| crystal | space group | case | functional | remark | result |
|---|---|---|---|---|---|
| amorphous Al2O3 surface at a coverage of 7.2 OH per nm² | - | surface O atom (bonded to H and 2 Al; donating an H bond to O; 2.5 Å below the adsorbate-free surface's top heavy atom) beside intact adsorbed AlHMe2, coverage 0.90 per nm² | PBEsol ΔSCF on r2SCAN+rVV10 geometries | its lab check passed, but had no case like this; one small patch, and a learned potential made the glass; the surface is metastable, as it has a lower form; a bond of the surface opens | O 1s core-level binding energy (CLBE, from the surface's pre-adsorption vacuum level, aligned to one measured peak) 537.88 eV; O 1s binding energy shift relative to the substrate peak 1.84 eV |
| amorphous In-Zn-O with In:Zn = 5:1 | - | O atom (bonded to 4 In; to 3 In without the defect; 2.73 Å from the defect) at an O vacancy (charge 0; the missing O was bonded to 4 In; nearest metals In at 1.8 Å, In at 2.0 Å, In at 2.8 Å, In at 2.8 Å and In at 3.7 Å) | r²SCAN | not checked against measurements; a learned potential made the glass; the structure isn't a minimum in HSE06; it may ionize in a larger cell; includes a lasting rearrangement of the glass; with the core hole its sign may differ | initial-state O 1s core-level binding energy shift relative to the O average in the defect-free film -0.43 eV; initial-state O 1s core-level binding energy shift relative to the same atom in the defect-free structure 0.03 eV |
| reaction Ti(CH3)(Cp)* → Ti(Cp)* + CH3* on Si-terminated C54-TiSi2(111) | - | - | optB88-vdW//rev-vdW-DF2 | this method puts whole depositions too far uphill | ΔE_r (each adsorbed species calculated separately) -1.14 eV |
| (Mg, Ta)-codoped w-AlN with Mg on 25% and Ta on 12.5% of cation sites | - | (0001) film at 0% biaxial strain, one quasi-random Al30Mg12Ta6N48 cell, single domain | GGA-PBEsol | not checked against measurements | stress-form piezoelectric constant (e33) 2.15 C/m²; stress-form piezoelectric constant (e31) -0.59 C/m²; stress-form piezoelectric constant (e15) -0.29 C/m²; e31,f -1.72 C/m² |
| Si2CN4 | Aea2 | Ge on C's site | r²SCAN | - | r_min(Ge–N), charge state q = -2 1.80 Å; germanium displacement from the lattice site in the -2 charge state 1.31 Å |
| S substituting for Sc at the Σ5 (310)[001] symmetric tilt grain boundary in L1_2-Al3Sc | - | one solute atom per 1.06 nm² | RPBE | not checked against measurements; the solute relaxes over 1 Å off that site | energy of the solute at its most stable segregation site minus that on a substitutional site in bulk Al3Sc -1.52 eV |
| bare Cu(111) slab | - | Br atom (in Br2Ge; bonded to Ge, and to 3 Cu of the surface; one of 2 alike) of reacted GeBr4 (split into Br2Ge (on Cu) and 2 × Br (on Cu)), coverage 1.14 per nm² | PBEsol ΔSCF on r2SCAN+rVV10 geometries | its lab check passed, but had no case like this; other products may be lower | Br 3d5/2 binding energy (referenced to the Fermi level, calibrated to one measured line) 68.97 eV |
| aqueous half-reaction [FeF(H2O)5]²⁺ + e⁻ ⇌ [FeF(H2O)5]⁺ | - | - | ωB97M-V/SMD//B3LYP-D4 with 12 explicit outer waters | the method's mean absolute error on like measurements is 0.19 V | standard reduction potential E° versus the standard hydrogen electrode 1.10 V |
| process MoCl3I(g) + e⁻ → MoCl3(g) + I⁺(g) + 2e⁻ | - | - | CCSD(T)//ωB97X-D3(BJ) | not checked against measurements; some of this molecule's thresholds have a large triples correction; includes a large, rough spin-orbit shift | 0 K thermochemical threshold energy 12.33 eV |
| As dangling bond (back-bonded to two Ga and one In) near the Al2O3/In0.5Ga0.5As(110) interface | - | 0.6 Å into the In0.5Ga0.5As from interface 1, the upper (110) face of In0.5Ga0.5As against Al2O3 | TASK | one site in one model; shallow levels aren't counted; the defect moves or rebonds away from this site | sole stable charge state within the In0.5Ga0.5As band gap -1 e |
| amorphous SiO2 with 4.1 OH per nm² | - | reaction O-H* + SiH3(NSi2H6) → O-SiH2(NSi2H6)* + H2 (first ligand exchange), 1.45 nm² cell | rev-vdW-DF2//r2SCAN+rVV10 | not checked against measurements; one patch of a glass that a learned potential made | ΔE_ads before reaction (negative if bound) -0.66 eV; reaction energy ΔE, separated reactants → separated products -1.29 eV; reaction energy for the lowest-energy site found, between separated reactants and separated products -1.51 eV; reaction energy from separated reactants to adsorbed products, before desorption -1.35 eV; desorption energy E_des (gaseous product) 0.06 eV |
| HF on AlN(0001) terminated by a 3:1 mix of OH and H2O on the top Al atoms | - | coverage 1.00 per nm², intact | r2SCAN+rVV10 | not checked against measurements; the slab has an unscreened polarization field; the surface is metastable, as it has a lower form; at best metastable, as a reacted form is lower in r2SCAN+rVV10 | adsorption energy (negative if bound) -0.94 eV |
| vacant O site near the boundary between non-crystalline SiO2 and non-crystalline InGaZnO4 (model 2) | - | 2.9 Å into the amorphous SiO2 from interface 1, at a site bonded to 2 Si | HSE | one site in one model; the defect moves or rebonds away from this site | net magnetic moment (spin only) in charge state +1 1 Bohr magnetons; shortest Si-Si distance across the vacancy in charge state +1 5.92 Å; largest Hirshfeld atomic magnetic moment, on In, in charge state +1 0.46 Bohr magnetons |
| gas-phase dissociation SiMe(SiH3) → SiMe + SiH3 | - | - | CCSD(T)//ωB97X-D3(BJ) | not checked against measurements | energy required to break the bond at T = 0 K 2.57 eV |
| gas-phase reaction HF + SiH(OSiH3)3 → H2 + SiF(OSiH3)3 | - | second reactant: a molecular model of a hydride; surface modeled: silica | transition-state theory with Eckart tunneling on r2SCAN-D4//ωB97X-D3(BJ) | not checked against measurements | log10 of the high-pressure-limit rate constant (cm³ molecule⁻¹ s⁻¹) at 100 °C -26.3; log10 of the high-pressure-limit rate constant (cm³ molecule⁻¹ s⁻¹) at 200 °C -23.5; log10 of the high-pressure-limit rate constant (cm³ molecule⁻¹ s⁻¹) at 300 °C -21.6; log10 of the high-pressure-limit rate constant (cm³ molecule⁻¹ s⁻¹) at 400 °C -20.3 |
| tetragonal (P42/nmc) Hf0.5Zr0.5O2 with La on 12.5% of the cation sites and compensating vacancies on 3.12% of the O sites | - | stress-free, one quasi-random Hf14Zr14La4O62 cell | r2SCAN+rVV10 | not checked against measurements; the tetragonal cell is distorted, and is tetragonal only on average | mean optical dielectric constant 4.85 |